Rb$_{3}$PbPu$_{3}$Se$_{8}$ (space group R$\bar{3}$m, rhombohedral) by r2SCAN+rVV10 => V/N 32.9 Å^3/atom
Sr$_{5}$Ni$_{2}$Sb (space group I4/mcm, tetragonal) by r²SCAN => V/N 32.4 Å^3/atom
CsBiVCl$_{6}$ (space group P312, trigonal) by r2SCAN+U+rVV10 => V/N 33.8 Å^3/atom
SrAl2Se4 (space group Cccm) by r2SCAN+rVV10 => V/N 26.5 Å^3/atom
KLi$_{3}$Mn$_{4}$F$_{12}$ (space group Im$\bar{3}$, cubic) by r2SCAN+U => V/N 12.0 Å^3/atom
Mg$_{3}$Cu$_{8}$In (space group R3m, rhombohedral) by r²SCAN => V/N 14.1 Å^3/atom
Pb$_{3}$Po$_{2}$At$_{2}$ (space group C2/m, monoclinic) by r2SCAN+rVV10 => V/N 40.4 Å^3/atom
Rb3NaPbO4 (space group P21/c) by r²SCAN => V/N 21.0 Å^3/atom